First-principles data

PbSiO<sub>4</sub> (C222<sub>1</sub>, No. 20); r2SCAN meta-GGA (remark: without LO-TO splitting); highest zone-center phonon: 1003 cm⁻¹
Ta2MoO8 (Cmm2); TASK (remark: doubtful); electron effective mass: 2.64 electron masses
Pt<sub>3</sub>AuAl<sub>8</sub> (Pm-3m, No. 221); HSE06 hybrid DFT; computed band gap: 0.00 eV
CaYS<sub>2</sub> (P4/mmm, No. 123); LDA+SOC; density of states within about 0.2 eV of the Fermi level: 0.281 states/eV per atom; mean Fermi velocity: 8.041 10⁵ m/s
SrIrZn2 (R3m), -1.5% biaxial strain in the (0001) plane; HSE12s; density of states within about 0.2 eV of the Fermi level: 0.323 states/eV per atom; mean Fermi velocity: 5.387 10⁵ m/s; energy relative to the unstrained cell: 6.891 meV/atom; mean in-plane stress, positive in tension: -3.278 GPa
ordered Hf<sub>1.75</sub>Ti<sub>0.25</sub>N (Imm2, No. 44); DFT (PBEsol) (remark: doubtful: the cell and its end members may not have kept one structure); energy of mixing from Ti2N and Hf2N in the P42/mnm structure: 16.85 meV/atom
TiCu<sub>2</sub>Si (F-43m, No. 216); SevenNet-0 (machine-learned potential) (remark: without LO-TO splitting); highest zone-center phonon: 239 cm⁻¹
LiTl2AlF6 (Fm-3m); WC; lowest optical phonon at the zone centre (negative if imaginary): 60.34 cm⁻¹